RbAuSe (Cmcm), on the lattice of CsAuSe by r²SCAN → mean nearest-neighbour (NN) spacing 2.808 Å, mean distance between the rubidium site and the 13 closest atoms 3.955 Å
indium nitride, +4.5% shear strain between [1-100] and [0001] by r²SCAN → mean nearest-neighbour (NN) spacing 2.160 Å, shortest In nearest-neighbour distance 2.160 Å, longest In bond length in the first coordination shell 2.174 Å
PbGe (Cm), on the lattice of SnGe by PBEsol → mean nearest-neighbour (NN) spacing 2.704 Å, mean distance between the lead site and the 4 closest atoms 3.052 Å
TiNiIrSn (I-4m2), on the lattice of TiIrRhSn by r²SCAN → mean nearest-neighbour (NN) spacing 2.764 Å, mean distance between the nickel site and the 12 closest atoms 2.812 Å
Cs4AuHCl2 (P2/m), +1.5% uniaxial strain along [010], other dimensions held by HSE06 → mean nearest-neighbour (NN) spacing 3.484 Å, shortest Au nearest-neighbour distance 3.583 Å, longest Au bond length in the first coordination shell 3.617 Å
ScGa4AlAs6 (P3m1), on the lattice of ScGa4AlP6 by r²SCAN → mean nearest-neighbour (NN) spacing 2.381 Å, mean distance between the arsenic site and the 4 closest atoms 2.399 Å
La3FeGe (P4mm), on the lattice of La3FeSn by r²SCAN (remark: doubtful) → mean nearest-neighbour (NN) spacing 2.685 Å
BaHfSb2O8 (C2/m), on the lattice of BaHfAs2O8 by r²SCAN → mean nearest-neighbour (NN) spacing 1.947 Å, mean distance between the antimony site and the 4 closest atoms 1.864 Å